Simulation summary

potassium tetraperoxotantalate(V) (K3Ta(O2)4) (I-42m) by HSE06 -> theoretical energy band gap 5.41 eV
Y2Mo2O7 (Fd-3m) by r²SCANh -> theoretical energy band gap 0.49 eV